First-principles data

Crystal; Space group; System; Functional; Remark; Result
beta-Ga2O3; No. 12; lithium-nitrogen pair (Li_i–N_O), charge 0, on the O site with 4 Ga at 1.87 to 2.07 Å, atom: Li with 4 O at 1.77 to 2.13 Å and 2 Ga at 2.30 to 2.34 Å, part of the defect; r2SCAN ΔSCF; such values missed their lab check, which had only other elements; "core-level Li 1s binding-energy shift (relative to Li on Ga's site at charge -2) 1.54 eV; initial-state part of the Li 1s shift (relative to Li on Ga's site at charge -2) 2.03 eV; final-state (screening) part of the Li 1s shift (relative to Li on Ga's site at charge -2) -0.49 eV"
zinc-blende GaAs; No. 216; lithium-copper pair (Li_i–Cu_Ga), charge -1, atom: Li with 1 Cu at 2.38 Å, 3 Ga at 2.64 Å and 6 As at 2.69 to 2.91 Å, part of the defect; PBEsol ΔSCF on r2SCAN geometries; "such values missed their lab check, which had only other elements; one k-point can split like atoms by about 0.3 eV; less sure, as charge may have moved towards the hole"; core-level Li 1s binding-energy shift (relative to Li on Ga's site at charge -2) 2.15 eV